Compound & Case & Theory & Remark & Bader charge on C in the ground state [e] & Bader charge on core-ionised C, counting the hole's positive charge [e] & Bader electrons gained by the adsorbate upon core-hole creation (overestimates the charge transfer) & Difference between the highest and lowest initial-state C 1s shifts of like atoms [eV] \\
\hline
amorphous SiO$_{2}$ with 4.1 OH groups/nm² & C atom (in C6H14NSi; bonded to 2 H and 2 C; one of 2 alike) of the adsorbed product of the step O-H* + SiMe3(NC4H8) → O-SiMe2(NC4H8)* + CH4, at a coverage of 0.69/nm² & r2SCAN on r2SCAN+rVV10 geometries & one small patch, and a learned potential made the glass; the surface is metastable, as it has a lower form; the product may have lower forms & 0.04 & -1.06 & 0.06 & 0.10 \\